DFT results

GGA-PBEsol run on tetragonal Sn₃AuPd₁₂ (P4/mmm), Co dopant on a Pd site (site 2 of 5), substitution level 1/24 finished: average DOS within approximately ±0.4 eV of the Fermi level = 0.768 states/eV per atom, degree of spin polarisation around E_F = -13.02 %, total spin magnetic moment of the cell = 2.066 μ_B, largest local spin magnetic moment μ_spin = 1.640 μ_B
HSE run on tetragonal Pd₂SrGeP (I4mm), neutral vacancy on the P sublattice, 25-atom simulation cell finished: average DOS within approximately ±0.4 eV of the Fermi level = 0.343 states/eV per atom
r²SCAN run on monoclinic Nb₃Hf₅CN₇ (Pm), neutral C self-interstitial, 32-atom simulation cell finished: average DOS within approximately ±0.4 eV of the Fermi level = 0.313 states/eV per atom
GAM run on tetragonal GaMgBa (P4/nmm), Ca dopant on a Mg site, substitution level 1/8 finished: average DOS within approximately ±0.4 eV of the Fermi level = 0.850 states/eV per atom
optB88-vdW run on hexagonal SnGaZr₄N₂ (P-6m2), neutral Ga-on-Zr antisite defect (site 1 of 2), 32-atom simulation cell finished: average DOS within approximately ±0.4 eV of the Fermi level = 0.420 states/eV per atom
LDA+SOC run on SrCuSb (P63/mmc) finished: average DOS within approximately ±0.4 eV of the Fermi level = 0.254 states/eV per atom
r²SCAN run on monoclinic Al₃Ta₂Hf₄C₃ (C2/c), neutral vacancy on the Hf sublattice (site 1 of 2), 24-atom simulation cell finished: average DOS within approximately ±0.4 eV of the Fermi level = 0.387 states/eV per atom
mBEEF run on tetragonal CuPdTl₂F₆ (I4/mmm), neutral vacancy on the F sublattice, 30-atom simulation cell finished: average DOS within approximately ±0.4 eV of the Fermi level = 0.273 states/eV per atom
GAM run on tetragonal NiCo₁₄Ir (P4/mmm) finished: average DOS within approximately ±0.4 eV of the Fermi level = 1.080 states/eV per atom, degree of spin polarisation around E_F = -73.38 %, largest local spin magnetic moment μ_spin = 1.817 μ_B
r²SCAN run on BaPt4B4 (I4/m), C substituting for B, 1 in 12 finished: average DOS within approximately ±0.4 eV of the Fermi level = 0.235 states/eV per atom
r2SCAN+D3(BJ) run on monoclinic TaZr₂HfS₈ (C2/m) finished: average DOS within approximately ±0.4 eV of the Fermi level = 0.286 states/eV per atom
r²SCAN run on rhombohedral InZn₂La₄ (R-3m), neutral In-on-La antisite defect (10-fold site), 28-atom simulation cell finished: average DOS within approximately ±0.4 eV of the Fermi level = 0.927 states/eV per atom